N18Ta35W (P1), isolated W solute atom by DFT-r2SCAN → heat of solution of the dopant 1.00 eV, heat of solution of the dopant at saturation 1.00 eV, change of volume by one atom of the dopant -1.7 Å³, binding energy of the dopant with a vacancy 0.43 eV